First-principles data

Crystal; System; Method; Remark; Thermochemical reaction threshold ΔE(0 K) [eV]
gas-phase dissociative ionization e⁻ + c-C4F7 → c-C4F6⁺ + F + 2 e⁻; parent molecule: heptafluorocyclobutyl radical; r²SCAN-D4//ωB97X-D3(BJ); not checked against measurements; 13.21
the gas-phase dissociative ionization e⁻ + HCOOH → HOCO + H⁺ + 2 e⁻; parent molecule: formic acid; B2GP-PLYP-D3(BJ)//ωB97X-D3(BJ); this method's mean absolute error is over its lab check's limit; 17.73
the gas-phase ion-pair formation e⁻ + AlFCl → AlF⁺ + Cl⁻ + e⁻; -; ωB97M-V//ωB97X-D3(BJ); not checked against measurements; 8.89
gas-phase dissociative electron attachment e⁻ + SnHMe2 → SnMe2 + H⁻; -; r²SCAN-D4//ωB97X-D3(BJ); not checked against measurements; 1.36